Simulation summary

HSE06 hybrid DFT predicts that an interstitial ruthenium atom in alpha-AlF₃ (remark: further charges may be stable) has an ε(+1/0) − Ev of 7.07 eV, an Ec − ε(+1/0) of 3.45 eV, an ε(0/-1) − Ev of 8.50 eV, an Ec − ε(0/-1) of 2.03 eV, an ε(-1/-2) − Ev of 9.70 eV and an Ec − ε(-1/-2) of 0.82 eV.
r2SCAN meta-GGA predicts that the (010) surface of Ca3MnN3 (space group Cmcm) (ending in Ca over 2 Ca, from the bulk band edges) (remark: The ionisation energy lies outside the usual range, so it may be wrong) has an ionization energy of 1.67 eV.